Calculated properties

EV93 predicts that Au2HgSiSeTe3 in P1 has a calculated band gap of 0.37 eV. HISS predicts that hexagonal Au1 C2 Ge1 Mo4 in P-6m2, #187 (uniaxial strain ∥ [11-20]: -0.8%) has a calculated band gap of 0.00 eV. HSE06+D3(BJ) gives triclinic As4 O7 Se1 in P-1, #2 (same cell size and shape as P4SeO7) a calculated band gap of 2.87 eV. hybrid DFT (HSE06) gives Sc4RuRh in I422 (at 4 GPa) a calculated band gap of 0.00 eV. DD-r²SCANH predicts that half-Heusler TiPtGe in F-43m (+2.4% shear strain between [001] and [110]) has a calculated band gap of 1.33 eV. hybrid DFT (HSE06) gives orthorhombic Ag9 Pt1 in Pmmm, #47 a calculated band gap of 0.00 eV. DFT (PBEsol) gives hexagonal Cs1 Te4 Tl1 Y2 in P-6m2, #187 (+2.4% isotropic strain within the (0001) plane) a calculated band gap of 0.90 eV. DFT (LDA) predicts that rock-salt CeS has a calculated band gap of 0.00 eV. When CeS (Fm-3m) is measured, the band gap is 0 eV (cubic, metallic, no gap).